Simulation summary

When CHC* → C2* + H* on Mo(110) already carrying 14.3 × 10¹⁴ O adatoms/cm² (1.12 nm² cell) is calculated with optB88-vdW//rev-vdW-DF2 (remark: not checked against measurements; the surface itself rearranges; the layer rearranges into a higher form than its reference, and a lower one may exist; an adsorbed atom has sunk below the surface; the search may have missed a lower arrangement of the layer), the reaction energy (each species adsorbed separately) is 0.39 eV.
When scission of CH3CH2CHC* into CH3CHCHC* and H* on γ-TiAl(110) terminated by Al is calculated with RPBE//rev-vdW-DF2 (remark: not checked against measurements), the reaction energy (each species adsorbed separately) is -0.06 eV.
When the reaction CH3CH2CH2CH2* → CH3CH2CH2CH* + H* on Si-terminated C54-TiSi2(111) is calculated with r²SCAN+rVV10//rev-vdW-DF2 (remark: not checked against measurements), the reaction energy (each species adsorbed separately) is 0.40 eV.
When the reaction Ru(Me-amd)2* + O* → Ru(Me-amd)* + CH3NC(CH3)(O)NCH3* on Ru(10-11) (Me-amd: N,N'-dimethylacetamidinate) is calculated with RPBE//rev-vdW-DF2 (remark: this method puts whole depositions too far uphill), the reaction energy (each species adsorbed separately) is 1.13 eV.
We ran optB88-vdW//rev-vdW-DF2 on the surface reaction SiH4* + F* → SiH3* + HF* on the Si-terminated TaSi2(10-12) surface (remark: not checked against measurements) and found that its reaction energy (each species adsorbed separately) is 0.87 eV.
We ran RPBE//rev-vdW-DF2 on the reaction TiI4* + AlH3* → AlH3I* + TiI3* on Al-terminated Al3Ti(110) (remark: this method puts whole depositions too far uphill) and found that its reaction energy (each species adsorbed separately) is -0.15 eV.
When the reaction Si-O + H2 → Si-H + H-O of one molecule with one Si-O bond in amorphous organosilicate dielectric (SiCOH) containing one -CH3 group per silicon atom (simulated as Si22C22O33H66) (at one 1.64 Å bond picked for a low transition state, with the attacked Si bonded to 2 O and 2 C, and the leaving O to 2 Si at an angle of 137° to the bond) is calculated with PBE0-D3(BJ) on r²SCAN+rVV10 geometries (remark: the same calculation in r2SCAN+rVV10 missed its lab check on reaction energies; the glass is a bond-switching model), the reaction energy (from the free gas and the empty glass, negative if favourable) is 1.25 eV.
When the reaction NiH(tmeda)Cl* → Ni(tmeda)Cl* + H* on Al/Ni-terminated NiAl(110) (tmeda: tetramethylethylenediamine) is calculated with RPBE//rev-vdW-DF2 (remark: this method puts whole depositions too far uphill), the reaction energy (each species adsorbed separately) is 0.24 eV.
When the reaction SiN(CH3)2* + H* → HN(CH3)2* + Si* on Si-terminated NiSi2(111) is calculated with r²SCAN+rVV10//rev-vdW-DF2 (remark: not checked against measurements), the reaction energy (each species adsorbed separately) is 0.13 eV.
When the reaction OH* + aniline → NHPh* + H2O on amorphous HfO2 with 6.7 OH per 100 Å² of surface (1.19 nm² cell) is calculated with ωB97M-V//r²SCAN+rVV10 (remark: not checked against measurements; one patch of a glass that a learned potential made), the reaction energy (from the separated reactants to the adsorbed products) is -0.35 eV, the reaction energy (from the separated reactants to the separated products) is 0.25 eV and the desorption energy of the gaseous product is 0.60 eV.
We ran RPBE//r²SCAN+rVV10 on the reaction GaMe3 → C3H8Ga* + H* (by C-H scission, on the surface's metal atoms; GaMe3 = trimethylgallium) on clean (100)-oriented TiN surface (1.16 nm² cell) (remark: not checked against measurements) and found that its reaction energy (from the separated reactants to the adsorbed products) is 1.31 eV.
We ran optB88-vdW//rev-vdW-DF2 on CC(O)O(ads) → CO2(ads) + C(ads) on Cu(111) (remark: not checked against measurements) and found that its reaction energy (each species adsorbed separately) is 0.41 eV.
When the decomposition of surface-bound CH2CO to surface-bound CHCO and hydrogen adatom on Pt(111) is calculated with r²SCAN+rVV10//rev-vdW-DF2 (remark: not checked against measurements), the reaction energy (each species adsorbed separately) is -0.18 eV.
When the reaction O-[C4H12NSi]* + MoOCl4 → O-MoCl4(O[C4H12NSi])* at a full inhibitor layer of bis(dimethylamino)dimethylsilane (bound by SiMe2(NMe2)2 + H* → SiC4H12N* + C2H7N; 2.1 per nm²) on amorphous SiO2 with 4.1 OH per nm² (1.45 nm² cell) is calculated with HSE06-D3(BJ)//r²SCAN+rVV10 (remark: not checked against measurements; one patch of a glass that a learned potential made; the slab has a lower form), the reaction energy (from the separated reactants to the adsorbed products) is 0.19 eV.
When the surface reaction SiICH3_ads → CH3_ads + SiI_ads on tetragonal WSi2(112), Si termination is calculated with optB88-vdW//rev-vdW-DF2 (remark: not checked against measurements), the reaction energy (each species adsorbed separately) is -0.17 eV.
When the reaction OH* + OctPO3H2 → C8H18O3P* + H2O (OctPO3H2 = octylphosphonic acid) on amorphous Al2O3 with 7.2 OH per nm² (2.22 nm² cell) is calculated with rev-vdW-DF2//r²SCAN+rVV10 (remark: not checked against measurements; one patch of a glass that a learned potential made; other bonds change too; the path is probably at a poor site; the slab has a lower form), the reaction energy (from the separated reactants to the adsorbed products) is -1.43 eV, the reaction energy (from the separated reactants to the separated products) is -0.94 eV and the desorption energy of the gaseous product is 0.50 eV.
When Co–ligand bond scission in Co(CH3C(O)CHC(CH2)O)(acac)* yielding Co(acac)* + CH3C(O)CHC(CH2)O* on Co(0001) (acac: acetylacetonate) is calculated with RPBE//rev-vdW-DF2 (remark: this method puts whole depositions too far uphill), the reaction energy (each species adsorbed separately) is 0.26 eV.
We ran HSE06-D3(BJ)//r²SCAN+rVV10 on the reaction [C4H9S]* + Ru(EtCp)2 → EtCp* + [C4H9S]Ru(EtCp)* (Ru(EtCp)2 = bis(ethylcyclopentadienyl)ruthenium) at a full inhibitor layer of butanethiol (bound by BuSH + OH* → C4H9S* + H2O; 3.0 per nm²), less one molecule per cell, on hydroxylated monoclinic ZrO2 (-111) surface with a bridging OH density of 4.5 nm⁻² (1.33 nm² cell) (remark: not checked against measurements; the separated products may be too high) and found that its reaction energy (from the separated reactants to the separated products) is 3.00 eV.
We ran rev-vdW-DF2 on *SiH2N(CH3)2 → *SiHN(CH3)2 + *H on the Ni/Si-terminated NiSi(111) facet (remark: not checked against measurements) and found that its reaction energy (each species adsorbed separately) is -0.47 eV.
When the splitting of surface-bound C2H2 into 2 surface-bound CH fragments on rhodium(111) with a pre-existing silicon coverage of 15.9 atoms per nm² (1.01 nm² cell) is calculated with RPBE//rev-vdW-DF2 (remark: not checked against measurements), the reaction energy (each species adsorbed separately) is -0.49 eV.
We ran RPBE//rev-vdW-DF2 on the reaction AlH2(iPr-amd)* → AlH2* + iPr-amd* on Al/Co-terminated CoAl(110) (iPr-amd: N,N'-diisopropylacetamidinate) (remark: this method puts whole depositions too far uphill) and found that its reaction energy (each species adsorbed separately) is 2.19 eV.
We ran RPBE//rev-vdW-DF2 on CH3CH2CH* → CH3CH2C* + H* on the N-terminated ε-TaN(10-11) surface (remark: not checked against measurements) and found that its reaction energy (each species adsorbed separately) is -0.61 eV.
When the elementary step SiH2Cl2* + * → SiHCl2* + H* on CoSi2(111) with Si termination is calculated with rev-vdW-DF2 (remark: not checked against measurements), the reaction energy (each species adsorbed separately) is -1.04 eV.
We ran rev-vdW-DF2//r²SCAN+rVV10 on the reaction SiCl3* + H* → SiCl2* + HCl(g) (elimination from an adsorbed fragment; the group's Cl leaves with the other site's H) at neighbouring atoms of two dimers in one row (Si-SiCl3 and Si-H) on 2×1-reconstructed Si(001), otherwise H-terminated (2.36 nm² cell) (remark: not checked against measurements) and found that its reaction energy (to the separated products, at the best site found) is 1.94 eV.